Calculated properties

Compound & Space group & Method & Remark & Energy of mixing from NbS2 and VS2 in the R3m structure [meV/atom] \\
\hline
Nb2VS6 & No. 8 & PET-OMat-S (machine-learned potential) & doubtful: it includes the strain energy of another functional's geometry & 17.73 \\